First-principles data

TaWN₂ (Cmc2₁, no. 36), Sb-for-Ta substitution, site fraction 1/8 by HSE06 hybrid DFT → N(E) within ~0.4 eV of E_F 0.297 states/eV per atom